Calculated properties

crystal; space group; case; functional; remark; result
Sb3GaP4; P3m1; -; LDA; doubtful: it relaxed to a cell whose proportions differ from the given one's by over 8%; mean atomic volume 27 Å³ per atom
trigonal SnCdZnO₃; P3̄m1; -; PBEsol; without LO-TO splitting; highest optical phonon frequency at Γ 438 cm⁻¹
orthorhombic BaSrCuSb₂; Cmc2₁; -; HISS; -; N(E) within ~0.2 eV of E_F 0.502 states/eV per atom
zircon-type lutetium orthovanadate; -; +2.4% strain along [001], no Poisson relaxation; PET-MAD-S 1.6 (machine-learned potential); -; "strain energy 6.471 meV/atom; uniaxial tensile stress (negative in compression) 6.558 GPa"